DFT results

Mo4S2Se5Te [Pm], Nb substitutional on Mo (Nb_Mo) (next to 2 S, 3 Se and 1 Te), sublattice concentration 1/16; rVV10; substitution energy -0.68 eV
Al3Mg3Zn(10-10) surface [P63/m], t_film = 13.7 Å; r2SCAN; work function 3.82 eV
ordered In0.4Ga0.6N [Imm2], neutral Ga antisite on the In site (Ga_In), 30-atom cell, chemical potentials of the pure elements; LDA (remark: doubtful: it includes the strain energy of another functional's geometry); formation energy -0.96 eV
Sr2CuO2ClI [I4mm], (100) surface, 4.0 Å film; BEEF-vdW; density of states within about 0.2 eV of the Fermi level 0.209 states/eV per atom
In2MgRu(110) surface [Cmcm], t_film = 9.7 Å; LDA (remark: doubtful: it includes the strain energy of another functional's geometry); surface energy 1.39 J/m²
AgInSe2 [R-3m], W substitutional on In (W_In), sublattice concentration 1/7; r2SCAN; lattice constant a 3.971 Å; lattice constant c 19.68 Å; mean distance from the doped site to its 6 nearest neighbours 2.571 Å; change in volume per atom -0.725 %
Co3Ni2Pd [P-6m2]; EAM (force field); shear modulus (Hill average) 59.48 GPa; Young's modulus (Hill average) 159.7 GPa; elastic constant C11 261.2 GPa; elastic constant C12 148.3 GPa; elastic constant C13 107.0 GPa; elastic constant C33 275.0 GPa
In3Al2N4As [R3m], (11-20) surface, 3.5 Å film; PBEsol; surface energy 0.81 J/m²
CoFe7(110) surface [Fmmm], t_film = 9.9 Å; PET-OMat-S (machine-learned potential); surface energy 2.39 J/m²
MgN2Zn2(11-20) surface [P-3m1], t_film = 5.0 Å; PBEsol; work function 4.91 eV
CdGa2HfO6 [P-3m1]; MACE-MPA-0 (machine-learned potential); shear modulus (Hill average) 55.81 GPa; Young's modulus (Hill average) 150.0 GPa; elastic constant C11 207.2 GPa; elastic constant C12 110.3 GPa; elastic constant C13 138.0 GPa; elastic constant C33 290.7 GPa
Ga4PAsSb2 [I-4], S substituting for P, 1 in 4; r²SCAN+D4; substitution energy 0.48 eV
NiSeS [P213]; PBEsol; density of states within about 0.4 eV of the Fermi level 0.644 states/eV per atom
CCuNS [P63mc], Fe substitutional on Cu (Fe_Cu), sublattice concentration 1/8; MACE-MPA-0+D3(BJ) (machine-learned potential); substitution energy 0.64 eV
CuAu-type NiPt, Ge substitutional on Pt (Ge_Pt), sublattice concentration 1/16; r2SCAN; substitution energy -0.35 eV
KMnSb(100) surface [P4/nmm], t_film = 9.1 Å; PBEsol (remark: not the ground state); surface energy 0.48 J/m²
Ga2PdSc3, (101) thin film, ~9 Å slab cut parallel to {310} of the cubic parent structure, with Pb occupying the outermost Ga sites; MS-PBEl; work function 3.47 eV
Pt3SeS3Te2 [P3m1], neutral Li interstitial, 36-atom cell; WC; density of states within about 0.4 eV of the Fermi level 0.330 states/eV per atom
AgAuIn2Sn2 [P-4m2]; LAK (remark: doubtful: it includes the strain energy of another functional's geometry); energy of mixing from AgInSn and AuInSn in the F-43m structure 3.030 meV/atom
AuSb(110) surface [Fm-3m], t_film = 10.0 Å; r²SCAN+SOC; density of states within about 0.2 eV of the Fermi level 0.607 states/eV per atom
Ag2O3S(001) surface [P21/c], t_film = 9.4 Å; HSE06; calculated smallest direct gap 4.327 eV [experimental value: bulk Ag2O3S (P21/c): optical gap = 3.31 eV (powder, UV-vis diffuse reflectance)]
Al3PdTa2 [P63/mmc], neutral Pd antisite on the Al site (Pd_Al), 36-atom cell, chemical potentials of the pure elements; HSE06 (remark: doubtful: it includes the strain energy of another functional's geometry); formation energy 0.44 eV
SrBiAsO5 [P-1], neutral Sr vacancy, 32-atom cell, from the pure elements; HSE06; formation energy 10.98 eV
LaSiZn [P63/mmc]; r2SCAN; density of states within about 0.4 eV of the Fermi level 0.567 states/eV per atom